We ran r2SCAN+rVV10 on the (0001) face of thallium scandium selenide (TlScSe2) (space group P-3m1) (different surface termination) (remark: may be polar) and found that its E_surf is 0.74 J/m2.

We ran PBE on the (0001) face of indium niobium sulfide (InNbS2) (space group P-6m2) (different surface termination) and found that its E_surf is 0.26 J/m2.

When half-Heusler TiPtSn (100) is calculated with r2SCAN+rVV10, the E_surf is 2.20 J/m2.

We ran PBE on beta-USi2 (11-20) (space group P6/mmm) and found that its E_surf is 1.28 J/m2.

We ran r2SCAN on the (001) surface of Mg3Pt4Hg (space group P4/mmm) (another cut) and found that its E_surf is 1.14 J/m2.

We ran r2SCAN+rVV10 on the (10-11) face of barium indium tin hydride (BaInSnH) (space group P3m1) (remark: may be polar) and found that its E_surf is 0.82 J/m2.

We ran r2SCAN on the (130) surface of Pt3Cu (space group Cmmm) and found that its E_surf is 1.96 J/m2.

We ran r2SCAN+rVV10 on the (100) surface of LiAgO2 (space group Cmme) (remark: perhaps lowered by a distortion) and found that its E_surf is 0.67 J/m2.